Simulation summary

## WSeTe, substitutional Ga on the W site in a sheet, x_Ga = 12.5%
mTASK results
remark: doubtful
workfunction: 4.87 eV